Al2VO4 (space group P4122) by DFT (r2SCAN) => largest atomic magnetic moment 2.04 μB, magnetization 0.00 T, energy of the lowest non-ferromagnetic order relative to the ferromagnetic state -313 meV per magnetic atom
triclinic Cu3Sn2O5 (space group P1, triclinic) by r2SCAN+rVV10 => largest atomic magnetic moment 0.60 μB, magnetization 0.00 T, spin polarization ratio at the Fermi energy (absolute value) 0.00 %, energy of the lowest non-ferromagnetic order relative to the ferromagnetic state -58 meV per magnetic atom
trigonal ScZr8Co9Ni3Sn9 (space group P31m, trigonal) by DFT (r2SCAN) => largest atomic magnetic moment 1.36 μB, energy of the lowest non-ferromagnetic order relative to the ferromagnetic state -20 meV per magnetic atom
orthorhombic Sr3Mo2Al3 (space group Cmcm, orthorhombic) by DFT (r2SCAN) (remark: the magnetic order is undecided) => largest atomic magnetic moment 0.07 μB, magnetization 0.01 T, spin polarization ratio at the Fermi energy (absolute value) 9 %
Ba2NiPdO5 (space group P21/c) by r2SCAN+U => largest atomic magnetic moment 0.86 μB, magnetization 0.00 T, energy of the lowest non-ferromagnetic order relative to the ferromagnetic state -10 meV per magnetic atom
rhombohedral FeMoO3 (space group R-3, rhombohedral) by r2SCAN+U => largest atomic magnetic moment 3.82 μB, magnetization 0.40 T, energy of the lowest non-ferromagnetic order relative to the ferromagnetic state -179 meV per magnetic atom
triclinic Ba2AgC (space group P1, triclinic) by DFT (r2SCAN) (remark: the magnetic order is undecided) => largest atomic magnetic moment 0.07 μB, magnetization 0.01 T, spin polarization ratio at the Fermi energy (absolute value) 1 %
weberite-type Ag2NiCrF7 (space group Imma, orthorhombic) by r2SCAN+U (remark: the magnetic order is undecided) => largest atomic magnetic moment 2.39 μB, magnetization 0.08 T, energy of the lowest non-ferromagnetic order relative to the ferromagnetic state -3 meV per magnetic atom